First-principles data

When SrP (P-62m) is calculated with r2SCAN+SOC (remark: The undoped crystal's own electrons and holes change the coefficient by 10 μV/K or more up to 10¹⁹ per cm³ at 900 K, and the second set's often at heavier doping and lower temperature too. Those values hang on the gap, and on giving electrons and holes the same relaxation time. r2SCAN usually makes a gap too narrow. HSE06 gives these bands a gap of 1.12 eV), the 600 K intrinsic carrier concentration is 3.6e+16 cm^-3 and the 900 K intrinsic carrier concentration is 9e+17 cm^-3.